Computed values

1. N/γ-TiAl(110) (Al-terminated), 1.37 nm² surface supercell: RPBE//rev-vdW-DF2 (remark: not checked against measurements; the surface itself rearranges; may be far too high, as forms that rebuild the surface were set aside) mean formation energy per adsorbate (14.6 per nm², against N2(g)) -1.17 eV
2. 4H-SiC(000-1) with all other sites capped by H, reaction SiH3* → SiH2* + H* (decomposition of an adsorbed fragment; the group's H moves to a surface C atom that is two bonds from its site) at two neighbouring top atoms (C-SiH3 and bare C), surface cell area 0.98 nm²: r²SCAN+rVV10 H-C distance at the transition state (a bond that the reaction forms) 1.56 Å, Si-H distance at the transition state (a bond that the reaction breaks) 1.74 Å, lower bound on the transition state's imaginary frequency 1465 cm-1
3. bare c(4×4)β-reconstructed GaAs(001) surface, neutral Zn atom on Ga's site, surface cell area 1.28 nm²: r²SCAN+rVV10 (remark: this method missed its lab check; may include the trapping of the dopant's carrier) segregation energy from the ninth atomic layer to the third atomic layer (negative if favourable) -0.25 eV, segregation energy from the ninth atomic layer to the fifth atomic layer (negative if favourable) -0.02 eV, segregation energy from the ninth atomic layer to the seventh atomic layer (negative if favourable) 0.01 eV
4. H-terminated Si0.5Ge0.5(100)-(2×1) with one H per dimer atom, reaction Si-H* + HfCl4 → Si-HfCl3* + HCl (ligand exchange on a hydrogen-ended surface), surface cell area 1.22 nm²: rev-vdW-DF2//r²SCAN+rVV10 (remark: not checked against measurements; one random arrangement of the alloy) adsorption energy before reaction (negative if bound) -0.42 eV, reaction energy (from the separated reactants to the separated products) 1.33 eV, reaction energy (from the separated reactants to the adsorbed products, before desorption) 0.97 eV, desorption energy of the gaseous product 0.36 eV
5. hydroxylated monoclinic HfO2(-111), with 2.3 terminal OH and 2.3 bridging OH per nm², surface O atom (bonded to 2 H and Hf; donating an H bond to F; 0.2 Å above the adsorbate-free surface's top heavy atom) beside intact adsorbed hexafluorobutadiene, coverage 0.76 per nm²: PBEsol ΔSCF on r²SCAN+rVV10 geometries (remark: its lab check passed, but had no case like this; a bond of the surface opens) core-level O 1s binding energy (from the vacuum level of the adsorbate-free surface, calibrated to one measured line) 538.94 eV, core-level O 1s binding-energy shift (relative to the substrate's own line) 3.59 eV
6. wurtzite GaN in #186, gallium vacancy adjacent to arsenic incorporated on the nitrogen sublattice, charge-state-specific ground-state geometry: DD-r²SCAN (remark: not checked against measurements) relaxation volume (charge -2, Fermi level at the valence band top) 9.5 Å³, relaxation volume (charge -2, Fermi level at the conduction band bottom) -2.5 Å³, slope of the formation energy with tensile biaxial strain in the (001) plane (charge -2, Fermi level at the valence band top) -74 meV/%, slope of the formation energy with tensile strain under uniaxial stress along [100] (charge -2, Fermi level at the valence band top, minimum over orientations) -87 meV/%, slope of the formation energy with tensile strain under uniaxial stress along [100] (charge -2, Fermi level at the valence band top, maximum over orientations) 6 meV/%
7. hydrogenated amorphous silicon carbonitride (a-SiCN:H, 21 at.% H, Si46N32C26H28 cell), reaction Si-N + H2O → Si-OH + H-N of one molecule with one Si-N bond, at one 1.79 Å bond picked for a low transition state and for a low product, with the attacked Si bonded to 1 H and 3 N, and the leaving N to 3 Si at angles of 89° and 120° to the bond, with the molecule beside it, before it reacts: r²SCAN+rVV10 (remark: the glass is a bond-switching model) distance from the attacked Si to the leaving N 1.79 Å, distance from the attacked Si to the molecule's O 3.77 Å, distance from the molecule's O to the transferred H 0.97 Å, distance from the leaving N to the transferred H 3.36 Å
8. low quartz (SiO2), beryllium incorporated on the silicon sublattice, overall spin moment 0 μB when the defect charge is 0, 1 μB when it is -1: HISS (remark: the spin is unsure; a lower electronic state was found; such values missed their lab check) vertical emission energy if radiative (electron capture at charge 0) 0.67 eV, vertical photoionization energy (hole release from charge 0) 8.30 eV
9. O vacancy near the interface of m-HfO2(001) on a-SiO2, 3.4 Å from interface 1 on the m-HfO2 side, 3-fold Hf-coordinated site: HSE (remark: one site in one model; this method missed its lab check) isotropic Hf-177 hyperfine coupling of the atom with the most spin (charge state -1) -2.5 MHz
10. gaseous WFCl2, name: dichlorofluorotungsten: ωB97M-V without VV10//ωB97X-D3(BJ) dipole moment 0.12 D
11. an adlayer of CH3O on Mo/Si-terminated tetragonal MoSi2(110), 1.25 nm² cell: rev-vdW-DF2 (remark: not checked against measurements; the surface itself rearranges; at best metastable in rev-vdW-DF2; may be far too high, as forms that rebuild the surface were set aside) mean formation energy per adsorbate (11.2 per nm², against CH4(g), H2O(g) and H2(g)) 0.79 eV, mean formation energy per adsorbate (12.8 per nm², against CH4(g), H2O(g) and H2(g)) 1.41 eV
12. monoclinic ZrO2(001)/amorphous SiO2 stack, Zr atom (bonded to 7 O at 2.06 to 2.25 Å; 6.3 Å into the monoclinic ZrO2 from the interface) in a stack: HSE06 ΔSCF (remark: atoms' shifts narrowly missed their lab check; one small model of the interface) core-level Zr 3d binding-energy shift (relative to the mean line inside the monoclinic ZrO2) -0.07 eV
13. gaseous AlMe2(O2CH), name: (formato)dimethylaluminium: r²SCAN-D4//ωB97X-D3(BJ) (remark: not checked against measurements) vertical ionization energy 9.58 eV, adiabatic ionization energy 8.87 eV
14. unpassivated germanium (100) in the p(2×2) tilted-dimer structure, surface Ge atom (bonded to 3 Ge, and to O of the adsorbate; 0.7 Å below the adsorbate-free surface's top heavy atom) beside intact adsorbed EtOH, adsorbate coverage of 0.78 per nm²: PBEsol ΔSCF on r²SCAN+rVV10 geometries (remark: a 3p hole stands in for the 3d one) core-level Ge 3d5/2 binding energy (from the vacuum level of the adsorbate-free surface, calibrated to one measured line) 34.27 eV, core-level Ge 3d5/2 binding-energy shift (relative to the substrate's own line) 0.45 eV
15. Si in #227, Si recoil, 144-atom simulation box at 0 K, 4 bonded Si neighbours, knock-on along [-1 -0.32 -0.49] at 54° to the direction towards one of them, Si atom 4.5 Å forward along the recoil axis and 0.6 Å off it: r²SCAN molecular dynamics (remark: not checked against measurements; may be too low, as the damage wasn't relaxed; from the kinematics of one head-on collision with a free atom) minimum H ion energy to give the threshold recoil (for any lasting damage) 112 eV, minimum He ion energy to give the threshold recoil (for any lasting damage) 34.3 eV, minimum B ion energy to give the threshold recoil (for any lasting damage) 18.7 eV, minimum F ion energy to give the threshold recoil (for any lasting damage) 15.6 eV, minimum Ar ion energy to give the threshold recoil (for any lasting damage) 15.5 eV, minimum As ion energy to give the threshold recoil (for any lasting damage) 18.9 eV
16. gas-phase ion-pair formation e⁻ + OiPr → MeCHO⁺ + CH3⁻ + e⁻, parent molecule: isopropoxyl radical: B2GP-PLYP-D3(BJ)//ωB97X-D3(BJ) (remark: not checked against measurements) thermochemical threshold energy at 0 K 10.38 eV